First-principles data

formula; symmetry; case; theory; remark; result; experiment
CoCr2Te4; C2/m; (110) surface, 11.2 Å film; HSE12; doubtful: it includes the strain energy of another functional's geometry; γ_surf 0.6 J m⁻²; -
RhTeCl; -; neutral Rh vacancy in a sheet, 36-atom supercell, referenced to the pure elements; r2SCAN; -; E_f 2.0 eV; -
orthorhombic SiSe2; Ibam; -; HSE06+D3(BJ); -; "calculated width of the largest electronic gap close to E_F 2.644 eV; calculated electronic gap between occupied and empty levels 2.644 eV"; SiSe2 (phase not stated): band gap = 2.4 eV
GeSi₃ (110) surface; I-42d; 11.6 Å thick hydrogen-passivated film; HSEsol+SOC; -; CBM depth below vacuum 3.4 eV; -
ScZrBi; I4/mmm; neutral interstitial Bi, supercell size: 30 atoms; r2SCAN; -; D(E) averaged from about 0.4 eV below to about 0.4 eV above E_F 0.729 states/eV per atom; -
C-type yttrium sesquioxide; -; P substituting for O, substitution level 1/24; vdW-DF-C09; -; "cell spin magnetic moment 1 Bohr magnetons; maximum atom-resolved spin moment 0.509 Bohr magnetons"; -
Pb₃SeTe₂ (001) surface; P4/nmm; slab thickness = 18.8 Å; SCAN+rVV10; doubtful: it includes the strain energy of another functional's geometry; γ_surf 0.3 J m⁻²; -
Sc₃Ru₃BP₂ (10-10) surface; P-62m; slab thickness = 5.6 Å; PBEsol; -; vacuum work function 3.7 eV; -
Pt₂NiCuAl₆ (010) surface; Cm; slab thickness = 6.2 Å; PBEsol; -; vacuum work function 4.7 eV; -
BaSiSe₃; C2/m; Al substituting for Si, substitution level 1/8; r2SCAN; -; ΔE_sub 0.0 eV; -
Fe₄Ir₄Mn₄AlGa₃; P-43m; -; PBEsol; -; average volume per atom 13 Å³ per atom; -
Zr2Sn3S5Se5; P1; P substituting for S (site 1 of 5), 1 in 10; rVV10; -; ΔE_sub 1.7 eV; -
TmHg (110) surface; Pm-3m; slab thickness = 5.2 Å; r2SCAN; doubtful: the cells may be in different spin or electronic states, so their differences needn't come from the stated change; γ_surf 0.7 J m⁻²; -
CdSe (cadmium(II) selenide); Fm-3m; Li substituting for Cd, dopant: Li, 6.25%; PBEsol; -; D(E) averaged from about 0.4 eV below to about 0.4 eV above E_F 0.409 states/eV per atom; -
Sr4PbO6; R-3c; -; PBEsol; -; median energy of optical transitions 7.278 eV; -
La₁₂Y₃Sc; P4/mmm; neutral Y antisite on the La site (site 3 of 5), supercell size: 32 atoms; PBEsol; -; D(E) averaged from about 0.4 eV below to about 0.4 eV above E_F 1.464 states/eV per atom; -
AgCu₃; Imma; -; HSE12s; -; calculated band-gap energy 0.0 eV; -
TiRh₂Si; I4/mmm; -; HSE12s+SOC; -; calculated band-gap energy 0.0 eV; -
Rh₂PtSn; P4/mmm; neutral Sn vacancy, 32-atom supercell, referenced to the pure elements; AM05; doubtful: it includes the strain energy of another functional's geometry; E_f 4.2 eV; -
GaAlPSb; P3m1; neutral P vacancy (site 2 of 3), supercell size: 48 atoms; r2SCAN; -; calculated electronic gap between occupied and empty levels 0.000 eV; -
V5S8; C2/m; Ta substituting for V (site 2 of 3), 1 in 10; r2SCAN; doubtful: the cells may be in different spin or electronic states, so their differences needn't come from the stated change; cell spin magnetic moment 17.99 Bohr magnetons; -
Sr3AlO4F; I4/mcm; K substituting for Sr (10-fold site), 1 in 12; PBEsol; doubtful: the moment doesn't fit the electron count, so bands are partly filled on this k-mesh; "cell spin magnetic moment 0.553 Bohr magnetons; maximum atom-resolved spin moment 0.044 Bohr magnetons"; -
BaAg₂Ga₃; P6/mmm; -; r2SCAN-L; -; D(E) averaged from about 0.4 eV below to about 0.4 eV above E_F 0.373 states/eV per atom; -
V₂OH₂F₂; C2/c; -; r2SCAN; -; "polycrystalline shear modulus in the Voigt-Reuss-Hill approximation 40.87 GPa; aggregate Young's modulus Y (VRH) 104.5 GPa; maximum atom-resolved spin moment 1.562 Bohr magnetons; polycrystalline Poisson's ratio ν (Hill average) 0.279; longitudinal sound speed in the polycrystalline material 6.228 km/s; aggregate shear-wave velocity V_S 3.450 km/s"; -
MoRuAl (110) surface; I4mm; slab thickness = 8.3 Å; PET-OMat-S (machine-learned potential); -; γ_surf 2.4 J m⁻²; -
HfPt₂S₂Se₄; C2/m; -; SevenNet-l3i5+D3(BJ) (machine-learned potential); -; bulk modulus B_0 50 GPa; -
Cs₂PdS₂ (010) surface; Cmc2₁; slab thickness = 12.5 Å; r2SCAN; -; CBM depth below vacuum 1.9 eV; -
La₂Cu₂O₅ (100) surface; Pbam; slab thickness = 8.1 Å; PBEsol; -; D(E) averaged from about 0.2 eV below to about 0.2 eV above E_F 0.421 states/eV per atom; -
CdO (cadmium monoxide); Fm-3m; -; RPA@r2SCAN; -; ΔE_f -1.3 eV atom⁻¹; formation enthalpy = -258.35 kJ/mol, or -1.3388 eV/atom (monteponite)
beta-gallium monosulfide; -; Rh substituting for S, substitution level 1/16; r2SCAN+rVV10; -; "length of lattice vector a 3.603 Å; lattice constant c 14.62 Å; average nearest-neighbor distance at the 3-coordinate dopant site 2.380 Å; volume change per atom -4.553 %"; -
Ta2Mn; I4/mmm; neutral Ta vacancy, 27-atom cell, Ta-rich; r2SCAN-L; doubtful: it includes the strain energy of another functional's geometry; E_f 4.2 eV; -
stannite Cu₂HgSnSe₄; -; Zn substituting for Cu, substitution level 1/8; PBEsol; -; ΔE_sub -0.4 eV; -